DFT results

r2SCAN+rVV10 predicts that an I substitutional on Se in germanium diselenide (space group #122) (1-in-32 replacement) (remark: doubtful: it includes the strain energy of another functional's geometry) has a substitutional energy of 1.10 eV. HISS predicts that the neutral N self-interstitial in In₆Al₂N₅P₃ (space group #8) (simulation box of 32 atoms) has a density of states within about 0.4 eV of the Fermi energy of 0.077 states/eV per atom. HSE06 predicts that YSc₅Rh₃Pd₃ (space group #44) has a calculated bandgap energy of 0.00 eV. PBEsol gives the (001) facet of MnCo₅Ga₆ (space group #71) (film thickness 18.0 Å) a density of states within about 0.2 eV of the Fermi energy of 0.592 states/eV per atom, a spin polarisation in the vicinity of the Fermi level of -22.38 % and a maximum site-projected spin moment of 2.865 Bohr magnetons. PET-MAD-S 1.6 (machine-learned potential) gives the (11-20) surface of Na6AsBi (space group P-6m2) (5.2 Å film) a surface energy of 0.31 J m⁻². evGW0@PBEsol predicts that Si₅CGe₄ (space group #82) has a calculated largest gap near E_F of 0.980 eV and a calculated HOMO-LUMO gap of 0.980 eV. HSE06 predicts that HfZrCN (space group I-4m2) has a density of states within about 0.2 eV of the Fermi energy of 0.192 states/eV per atom. MS-B86bl predicts that the (100) surface of TiAu4 (space group I4/m) (9.7 Å film) has a density of states within about 0.2 eV of the Fermi energy of 0.607 states/eV per atom.